Simulation summary

rev-vdW-DF2 predicts that Al(Me-amd)I adsorbed on Al-terminated θ-CuAl2(001) (Me-amd: N,N'-dimethylacetamidinate) has a shortest bond from adsorbate Al to surface Al of 2.58 Å, a shortest bond from adsorbate N to surface Al of 1.98 Å, a shortest bond from adsorbate C to surface Al of 2.11 Å, a Al-N bond length within the adsorbate of 1.97 Å, a longest C-N bond length within the adsorbate of 1.54 Å and a Al-C bond length within the adsorbate of 2.55 Å. rev-vdW-DF2 gives Al(N(CH3)2)(Me-amd) adsorbed on Al/Sc-terminated Al3Sc(111) (Me-amd: N,N'-dimethylacetamidinate) a shortest bond from adsorbate Al to surface Al of 2.70 Å, a shortest bond from adsorbate Al to surface Sc of 2.90 Å, a shortest bond from adsorbate N to surface Sc of 2.36 Å, a longest Al-N bond length within the adsorbate of 1.94 Å, a longest C-N bond length within the adsorbate of 1.48 Å and a Al-C bond length within the adsorbate of 2.34 Å.